DFT results

| crystal | space group | case | functional | remark | result |
|---|---|---|---|---|---|
| monoclinic HfO₂ | #14 | nitrogen incorporated on the oxygen sublattice, at the O site with 4 Hf neighbors (average distance 2.20 Å), spin moment 1 μB in the 0 charge state and 0 μB in the -1 charge state, with the 0 charge state in a metastable structure | HISS | one charge is never the lowest (negative U); such values missed their lab check | reorganisation energy λ for q = 0, starting at the q = -1 equilibrium geometry 1.27 eV; dimensionless Huang–Rhys coupling constant S for the defect relaxing in charge state 0 from its charge -1 geometry 40; effective vibrational energy ħΩ of the charge 0 state along the 0/-1 configuration coordinate 27 meV; reorganisation energy λ for q = -1, starting at the q = 0 equilibrium geometry 1.42 eV; dimensionless Huang–Rhys coupling constant S for the defect relaxing in charge state -1 from its charge 0 geometry 39; effective vibrational energy ħΩ of the charge -1 state along the 0/-1 configuration coordinate 32 meV |
| Si-I | - | substitutional platinum, μ_tot(q = +1) = 1 μB, μ_tot(q = 0) = 0 μB | HISS | the spin is unsure; such values missed their lab check | reorganisation energy λ for q = +1, starting at the q = 0 equilibrium geometry 0.18 eV; dimensionless Huang–Rhys coupling constant S for the defect relaxing in charge state +1 from its charge 0 geometry 13; effective vibrational energy ħΩ of the charge +1 state along the +1/0 configuration coordinate 14 meV; reorganisation energy λ for q = 0, starting at the q = +1 equilibrium geometry 0.19 eV; dimensionless Huang–Rhys coupling constant S for the defect relaxing in charge state 0 from its charge +1 geometry 9.5; effective vibrational energy ħΩ of the charge 0 state along the +1/0 configuration coordinate 20 meV |
| quartz (O₂Si) | #154 | arsenic incorporated on the silicon sublattice, μ_tot(q = 0) = 1 μB, μ_tot(q = -1) = 0 μB | HSE06 hybrid DFT | one charge is never the lowest (negative U); such values missed their lab check | reorganisation energy λ for q = 0, starting at the q = -1 equilibrium geometry 1.57 eV; dimensionless Huang–Rhys coupling constant S for the defect relaxing in charge state 0 from its charge -1 geometry 41; effective vibrational energy ħΩ of the charge 0 state along the 0/-1 configuration coordinate 32 meV; reorganisation energy λ for q = -1, starting at the q = 0 equilibrium geometry 1.83 eV; dimensionless Huang–Rhys coupling constant S for the defect relaxing in charge state -1 from its charge 0 geometry 44; effective vibrational energy ħΩ of the charge -1 state along the 0/-1 configuration coordinate 36 meV |
| β-N₄Si₃ | - | interstitial iridium, μ_tot(q = -1) = 0 μB, μ_tot(q = -2) = 1 μB | HSE06 hybrid DFT | one charge is never the lowest (negative U); such values missed their lab check | reorganisation energy λ for q = -1, starting at the q = -2 equilibrium geometry 1.50 eV; dimensionless Huang–Rhys coupling constant S for the defect relaxing in charge state -1 from its charge -2 geometry 70; effective vibrational energy ħΩ of the charge -1 state along the -1/-2 configuration coordinate 19 meV; effective vibrational energy ħΩ of the charge -2 state along the -1/-2 configuration coordinate 19 meV; luminescence band width at 0 K for capture of a hole by the defect with charge -2 0.43 eV |